First-principles data

Q: What does LDA (VWN) give for ZrPdGe [P63mc, no. 186] (remark: doubtful: it includes the strain energy of another functional's geometry)?
A: The ΔE (vs. Pnma phase) is 96.64 meV per atom.

Q: What does PET-OMAD-S (machine-learned potential) give for Ni2Ge [P63/mmc, no. 194] (uniaxial strain ∥ [11-20]: +1.6%)?
A: The volume per atom is 11.5 Å^3/atom.

Q: What does r2SCANh give for rocksaline MgWN2?
A: The calculated energy gap is 1.67 eV.

Q: What does SevenNet-0 (machine-learned potential) give for Co2Sn3 [P-4c2, no. 116] (remark: doubtful: it relaxed to a cell whose proportions differ from the given one's by over 8%)?
A: The volume per atom is 18.2 Å^3/atom.

Task: estimate the DFT-r2SCAN result for AgZnIn2 [R-3m, no. 166] (under biaxial strain of -2.4% in the (0001) plane).
Answer: volume per atom 20.0 Å^3/atom

Task: estimate the DFT-r2SCAN result for Nb6AlGa [P-4m2, no. 115].
Answer: volumetric mass density 7.864 g cm⁻³, mean nearest-neighbour distance 2.644 angstrom, a 5.178 angstrom, lattice constant c 10.30 angstrom and average distance from the Nb site to the atoms in its nearest-neighbour shell 2.998 angstrom

Q: What does PET-OMAD-S (machine-learned potential) give for Pb2SnS2Te [P-3m1, no. 164] (remark: without LO-TO splitting)?
A: The ω_max(Γ) is 197 1/cm.

Q: What does TASK give for C12O12Ru4S4 [I-43m, no. 217] (remark: doubtful)?
A: The reciprocal of the direction-averaged inverse hole effective mass is 7.767 m_e.

Q: What does SevenNet-0 (machine-learned potential) give for Fe3Se3S [R-3m, no. 166]?
A: The minimum optical phonon frequency ω_min at the Γ point (imaginary modes negative) is 32.87 1/cm.

Task: estimate the GAM result for Cs2MnF2Br4 [I4/mmm, no. 139] (remark: doubtful: it includes the strain energy of another functional's geometry).
Answer: formation energy from the elements -1.65 eV atom⁻¹

Q: What does DFT-HSE06 give for Ag2Zn2AlGaSe6 [P1, no. 1] (uniaxial strain ∥ [010]: -4.5%)?
A: The volume per atom is 24.0 Å^3/atom.

Task: estimate the rev-vdW-DF2 result for GePb10C3 [R3m].
Answer: D(E) averaged from about 0.4 eV below to about 0.4 eV above EF 0.493 states/eV per atom